reaction Ir(Me-amd)(CO)2* → Ir(Me-amd)(CO)* + CO* on Ir(111), Me-amd: N,N'-dimethylacetamidinate by rev-vdW-DF2 (remark: this method missed its lab check) -> transition-state energy relative to the adsorbed reactant 0.07 eV, transition-state energy relative to the gas-phase reactant -3.32 eV
the reaction BC* → B* + C* on Si-terminated C54-TiSi2(111) by r2SCAN+rVV10//rev-vdW-DF2 (remark: the same calculation in rev-vdW-DF2 missed its lab check; the saddle has no imaginary mode on a rigid slab; the surface itself rearranges) -> transition-state energy relative to the adsorbed reactant 1.61 eV